Simulation summary

CaTi3N (P4/mmm), (211) surface; r²SCAN (remark: perhaps lowered by a distortion); specific surface energy 0.80 J/m^2
Fe4Y3HoGe8O28 (P1), Cu_i center; r2SCAN+U (remark: 4f moments left out); Cu binding energy (one added atom) -1.98 eV; excess volume of the cell with one added Cu atom over the pristine cell 12.3 Å³; difference in total cell magnetic moment (with minus without one interstitial Cu atom) 1 μ_B
HgBeTe2 (I-42d), Bi on Te's site; r2SCAN+rVV10, against HSE06's band edges; donor ionization energy 1.79 eV; acceptor ionization energy 0.39 eV; depth of the defect's deepest level from the nearer band edge 0.39 eV
AlBiO3 (Pcca); HSE; calculated band gap E_g 3.50 eV
GaIrHf (P-62m); GGA-PBEsol; volume per atom 16.4 Å³/atom
NiGa15Bi8P8 (C2); r2SCAN+rVV10; modulus of elasticity in shear 32 GPa; elastic modulus 81 GPa
Pd8Ta (I4/mmm); OFR2; volumetric mass density 12.88 g/cm³; electronic DOS g(E_F) 0.69 per eV per atom
PtTa8Ti7C16 (P-1); r²SCAN; calculated band gap E_g 0.00 eV
polythene(1 0 1) (Pnma); the study of adsorption in HSE06 (starting from r2SCAN+rVV10's structures); energy of adsorption of CO from the Heyd–Scuseria–Ernzerhof (HSE06) functional -0.07 eV
Ca3MgO4 (Cmmm); r²SCAN; volume per atom 12.7 Å³/atom
SmGaTe2 (P21/m); r²SCAN; volumetric mass density 7.05 g/cm³; E_hull (compound itself excluded from the hull) 42 meV per atom
NiMg4La (Pmma); r²SCAN; modulus of elasticity in shear 18 GPa; elastic modulus 48 GPa
brannerite-type cadmium metavanadate(2 0 -1) (C2/m); r2SCAN+rVV10; specific surface energy 0.87 J/m^2
AlCuTeS(0 1 0) (Cc); r²SCAN; specific surface energy 0.41 J/m^2
Li2CoO2 (P-3m1); r²SCAN; volume per atom 8.5 Å³/atom
CrBaN2(0 1 0) (Cmce); the study of adsorption in HSE06 (starting from r2SCAN's structures); hybrid-DFT (HSE06) adsorption energy for *Cl -2.42 eV
Al36Co12Br (Cm), without spin polarization; r²SCAN; volumetric mass density 4.18 g/cm³; atomization energy per atom 4.13 eV atom⁻¹; electronic DOS g(E_F) 0.232 per eV per atom
CoSc4As (P4/mcc); r²SCAN; calculated band gap E_g 0.00 eV
Ba4GeAs4 (P-43n); r²SCAN; heat of formation -1.20 eV atom⁻¹
Tc2HfPa(3 1 1) (Fm-3m); r2SCAN+rVV10; specific surface energy 2.22 J/m^2
SnAl16Mg7Ge8N32 (I-42m); r²SCAN; r2SCAN-calculated ε_inf 5.19
ThFe2Si2 (I4/mmm), (103) surface; r²SCAN; work function φ 3.85 eV
Al5Cu6 (Cm); r²SCAN; magnetization M 0.00 μB/atom
rock-salt titanium monocarbide (Fm-3m), isolated Se solute atom; r²SCAN; solution energy of Se on the C site 0.58 eV; enthalpy of solution of Se substituting for C at the solubility limit 2.48 eV; volume change per Se atom substituting for C 13.6 Å³